Computed values

Q: What does HSE give for vanadium (V, which isn't a vacancy) on Si's site next to interstitial H in 4H-SiC (P63mc) (4H polytype, charge -1, spin 1/2, on the hexagonal site of Si, about Cs symmetry, nucleus: V with 1 H at 1.66 Å and 4 C at 1.97 to 2.07 Å, part of the defect and with the most spin) (remark: transition-metal guests' couplings missed their lab check; a mean over unlike nuclei or directions; the orbital term is left out, and may be large)?
A: The isotropic ⁵¹V hyperfine coupling constant is -71.3 MHz and the b(⁵¹V) (A∥ = a + 2b) is -91.8 MHz.

Q: What does HSE06 on r2SCAN geometries give for a Zn atom (bonded to 5 O; 2.86 Å from the defect) at interstitial H (charge +1; as a hydroxyl; nearest metals Ga at 2.5 Å, Zn at 2.6 Å, Zn at 2.9 Å, Zn at 2.9 Å and Zn at 3.0 Å) in Ga-Zn-O in the amorphous phase (Ga:Zn at. ratio 1:5) (remark: such values missed their lab check; a learned potential made the glass; the sign means little, as η is near 1)?
A: The QCC C_Q for Zn-67 is -16.6 MHz.

Q: What does r2SCAN+rVV10 give for the band of the rock of CH3 bonded to Si (mixed with the antisymmetric Si-C stretch of CH3 bonded to Si; the 2nd highest in wavenumber of 3 such; 2 modes per cell) at the reacting site before the step O-SiMe3* + WF6 → O-WF5* + SiMe3F (earlier: SiMe3(NMe2) binds at O-H and loses NMe2 as HNMe2) on α-cristobalite SiO2(101) with 4.9 single silanols per nm² (1.6 nm² cell)?
A: The band composition (share of the assigned motion) is 58 %.

Task: estimate the optB86b-vdW on r2SCAN geometries result for vacancy-assisted Pd migration in tantalum disilicide (P6_222) (occupying the Si lattice site, associated with a missing Si atom) (remark: not checked against measurements; activation energies built on it missed their lab check).
Answer: migration energy along [001] 0.66 eV, upper limit on the migration energy for diffusion in all three dimensions 1.08 eV and energy of the highest solute–vacancy exchange transition state above the lowest-energy solute–vacancy pair 0.66 eV